DFT results

Within r²SCAN, FeRhCu2 in I-4m2, tetragonal is found to have a single-crystal elastic constant C11 of 237 GPa, a single-crystal elastic constant C12 of 150 GPa, a single-crystal elastic constant C13 of 169 GPa, a single-crystal elastic constant C33 of 242 GPa, a single-crystal elastic constant C44 of 104 GPa and a single-crystal elastic constant C66 of 109 GPa.
Within r²SCAN, ScTi2NiCu2Al3 in Amm2, orthorhombic is found to have an imaginary part of the interband dielectric function at 3 eV of 14 and an imaginary part of the interband dielectric function at 5 eV of 11.
Within r²SCAN, CsWO2F3 in Imma, orthorhombic is found to have a shortest W–O bond length of 1.72 angstrom, a shortest W–F bond length of 1.90 angstrom and a shortest Cs–O bond length of 3.05 angstrom.
Y2PdAu3Ge4 in P-4m2, tetragonal was studied in r²SCAN, where its L* equals 79, its CIE 1976 a* coordinate equals 0.00, its color parameter b* equals 4 and its C* value in CIELAB color space equals 4.
LaRh2Bi in R-3m was studied in r²SCAN, where its R(450 nm) equals 48 %, its R(550 nm) equals 46 %, its R(633 nm) equals 46 % and its R(650 nm) equals 47 %.
Within r²SCAN, RbAl(SO4)2 in P-3m1, trigonal is found to have a m_e* of 0.53 m_0.
Within r2SCAN+rVV10, Ca2PdSb2 in C2/m, monoclinic is found to have a volume per atom of 25.4 Å^3/atom.
Within r2SCAN+rVV10, AgAl4Te7 in Pmn21, orthorhombic is found to have a N_4d(E_F) of Ag in states/(eV·Ag atom) of 0.033, a N_3p(E_F) of Al in states/(eV·Al atom) of 0.009, a N_5s(E_F) of Te in states/(eV·Te atom) of 0.002 and a N_5p(E_F) of Te in states/(eV·Te atom) of 0.13.
Sr2AuZn in Amm2, orthorhombic was studied in r²SCAN, where its n(Au 5d) per atom summed over filled states equals 9.9, its E_F-referenced center of mass of the occupied Au 5d partial DOS equals -4.76 eV, its n(Zn 3d) per atom summed over filled states equals 10 and its E_F-referenced center of mass of the occupied Zn 3d partial DOS equals -7.50 eV.
Within r²SCAN, CrAl5 in R-3c is found to have an unscreened Drude plasma energy of 3.35 eV, a lowest principal unscreened plasma frequency of 3.11 eV, a ħω of the lowest plasmon of 17.08 eV, a solar absorptance α_s (opaque) of 36 %, a fraction of daylight transmitted by a 10-nm-thick film of 9 % and an energy width ΔE of the hyperbolic window of 0.00 eV.
Ti10AlSb5 in I422, tetragonal was studied in r²SCAN, where its calculated band gap equals 0.00 eV.
SrCaAg2F6 in P21/c was studied in r2SCAN + SOC, where its r2SCAN band gap with spin-orbit coupling equals 2.61 eV.
CoMn2Fe3(PO4)6 in P1, triclinic was studied in r2SCAN+U, where its n(P 3p) per atom summed over filled states equals 1.0, its occupied P 3p band centre relative to the VBM equals -5.28 eV, its n(O 2p) per atom summed over filled states equals 5.1 and its occupied O 2p band centre relative to the VBM equals -3.10 eV.
Li5Au6Sn in Immm, orthorhombic was studied in r²SCAN, where its imaginary part of the interband dielectric function at 0.5 eV equals 112, its imaginary part of the interband dielectric function at 0.75 eV equals 60, its imaginary part of the interband dielectric function at 1 eV equals 47, its imaginary part of the interband dielectric function at 1.25 eV equals 46, its imaginary part of the interband dielectric function at 1.5 eV equals 33 and its imaginary part of the interband dielectric function at 2 eV equals 19.
C18H20N2NiO4 in P-1, triclinic was studied in r2SCAN+rVV10 shifted to the HSE06 gap, where its n(0) equals 1.86, its ε_∞ equals 3.44, its refractive index at a wavelength of 589 nm equals 1.92, its long-wavelength birefringence equals 0.548, its birefringence at 589 nm equals 0.630 and its V_d equals 17.
Within r²SCAN, Ti3RhPd2 in Pmmm, orthorhombic is found to have a slope of ln(magnetic moment) vs. ln(volume) of 2.48 and a bulk modulus of 173 GPa.
Within r²SCAN, ordered La4Ge2.5Si0.5 in I-4, tetragonal is found to have an E_form of -0.94 eV/atom.
Within r²SCAN, ScAg8Zn2 in C2/m is found to have an E_form of -0.08 eV/atom.
Y3PtAl3Sn2 in P-62m, hexagonal was studied in r²SCAN, where its mean atoms-in-molecules (AIM) charge on Y equals 1.58 e, its mean atoms-in-molecules (AIM) charge on Pt equals -3.66 e, its mean atoms-in-molecules (AIM) charge on Al equals 0.99 e and its mean atoms-in-molecules (AIM) charge on Sn equals -2.03 e.
Sc3PdGa2AlGe2 in Amm2, orthorhombic was studied in r²SCAN, where its N_4p(E_F) of Ge in states/(eV·Ge atom) equals 0.13.
CuClF in Pmmn, orthorhombic was studied in r2SCAN+rVV10 shifted to the HSE06 gap, where its real part of the refractive index for E ∥ a at 589 nm equals 2.18, its index of refraction for b-polarized light (589 nm) equals 1.62 and its refractive index at 589 nm for light polarized along c equals 1.88.
Sc2MgIr4Al in P4/mmm was studied in r²SCAN, where its volume per atom equals 15.3 Å^3/atom.
Within r2SCAN+rVV10, Y4Cu3Bi8 in P-4m2, tetragonal is found to have a N_4d(E_F) of Y in states/(eV·Y atom) of 0.30, a N_3d(E_F) of Cu in states/(eV·Cu atom) of 0.075, a N_6s(E_F) of Bi in states/(eV·Bi atom) of 0.024 and a N_6p(E_F) of Bi in states/(eV·Bi atom) of 0.34.
Na2Y(CO3)2(OH) in C2/c, monoclinic was studied in r2SCAN+rVV10, where its volume per atom equals 11.2 Å^3/atom.